SiGe(110) grown on strontium pyroniobate (010), coincidence cell 2 | r2SCAN+rVV10 | interfacial work of separation: 0.499 J/m² | shortest distance across the interface: 1.71 Å | interface dipole barrier: 0.951 eV
Ia-3 Dy2O3(110) on Fm-3m CdF2(110) | r2SCAN+rVV10 with HSE06 band edges (remark: 4f levels left out) | valence band offset ΔE<sub>v</sub> (positive if lower in CdF<sub>2</sub>): 2.20 eV | conduction band offset ΔE<sub>c</sub> (positive if lower in CdF<sub>2</sub>): 2.47 eV
R-3m Bi4Se3(0001) on P3221 SiO2(10-10) | r2SCAN+rVV10 | shortest distance across the interface: 2.08 Å
zinc indium telluride (100)/indium phosphide (100) heterojunction, coincidence cell 2 | r2SCAN+rVV10 with HSE06 band edges | valence band offset ΔE<sub>v</sub> (positive if lower in InP): 0.398 eV | conduction band offset ΔE<sub>c</sub> (positive if lower in InP): 0.463 eV
ordered CdSe<sub>0.25</sub>S<sub>0.75</sub> (Pmn2<sub>1</sub>, no. 31) | HSE06 | calculated bandgap energy: 2.01 eV
cadmium telluride (110) grown on NaHoS<sub>2</sub>(0001), coincidence cell 2 | r2SCAN+rVV10 | interfacial work of separation: 0.211 J/m² | shortest distance across the interface: 3.12 Å | interface dipole barrier: 0.769 eV
molybdenum(110) grown on GST124(0001) | r2SCAN+rVV10 (remark: this method failed a lab check: work of separation) | interfacial work of separation: 1.88 J/m²
gold(111) grown on SrCaSi(100) | r2SCAN+rVV10 | shortest distance across the interface: 2.31 Å | interface dipole barrier: 2.96 eV
hafnium monosilicide (110) grown on palladium sulfide (101) | r2SCAN+rVV10 (remark: this method failed a lab check: work of separation) | interfacial work of separation: 2.40 J/m²
SrGa<sub>4</sub>O<sub>7</sub>(110) grown on barium oxide (100) | r2SCAN+rVV10 | interfacial work of separation: 1.47 J/m² | shortest distance across the interface: 1.83 Å | interface dipole barrier: 1.62 eV
lanthanum fluoride selenide (10-10) grown on magnesium phosphide (100) | r2SCAN+rVV10 | interfacial work of separation: 0.911 J/m² | shortest distance across the interface: 1.90 Å | interface dipole barrier: -0.402 eV
tantalum(110) grown on barium stannate (110) | r2SCAN+rVV10 | shortest distance across the interface: 2.03 Å | interface dipole barrier: 0.601 eV